Simulation summary

Crystal & Symmetry & Functional & Formation energy [eV/atom] & measured \\
\hline
hexagonal CrLa3N3Sb & P6_3/m, no. 176 & r2SCAN+rVV10 & -1.4 & - \\
NaBaCrH6 & F-43m & r2SCAN meta-GGA & -0.4 & - \\
orthorhombic AsPtRh & Pnma, no. 62 & r2SCAN meta-GGA & -0.3 & - \\
orthorhombic CuKSe3Zr & Cmcm, no. 63 & r2SCAN meta-GGA & -1.3 & - \\
monoclinic Cl7NbV2 & C2/m, no. 12 & r2SCAN+U+rVV10 & -1.5 & - \\
tetragonal BaCs2O7Ta2 & I4/mmm, no. 139 & r2SCAN meta-GGA & -2.9 & - \\
tetragonal Cl6Cs2LiMn & P4_2/mnm, no. 136 & DFT (PBE) & -1.6 & - \\
tetragonal FLiRaSe & P4/nmm, no. 129 & r2SCAN+rVV10 & -2.7 & - \\
triclinic Ni2O13V4 & P-1, no. 2 & r2SCAN+U & -1.9 & - \\
monoclinic BLiO2 & Cc, no. 9 & r2SCAN meta-GGA & -2.6 & BLiO2 (P21/c): formation enthalpy = -246.7 kcal/mol (298 K) \\
cubic S4SiSr2 & Fd-3m, no. 227 & r2SCAN meta-GGA & -1.6 & - \\
monoclinic F2HgO4Zr2 & C2/m, no. 12 & r2SCANh & -3.1 & - \\
PbBiO2F & C2/m & r2SCAN meta-GGA & -1.7 & - \\
orthorhombic AuCaSn & Pnma, no. 62 & r2SCAN meta-GGA & -0.8 & - \\
BaGeO3 & P212121 & HSE06 hybrid DFT & -2.4 & - \\
rhombohedral Al5Rh6Si2 & R-3m, no. 166 & r2SCAN meta-GGA & -1.0 & - \\
trigonal P4TaV3 & P-3m1, no. 164 & r2SCAN meta-GGA & -0.9 & - \\
monoclinic GdO6TaV & P2_1, no. 4 & r2SCAN meta-GGA & -3.2 & - \\
BePO3F & P21 & r2SCAN+rVV10 & -2.8 & - \\
orthorhombic Br3Hf2I & Pmn2_1, no. 31 & r2SCAN+rVV10 & -1.2 & - \\
tetragonal AlBeCsP2 & I-4m2, no. 119 & r2SCAN meta-GGA & -0.7 & - \\
CaPt(CN)2 & Imma & DFT (PBE) & -0.4 & - \\
monoclinic CuF6Mn2 & P2, no. 3 & r2SCAN+U & -2.6 & - \\
LiOH·3H2O & P1 & r2SCAN+D4 & -1.2 & - \\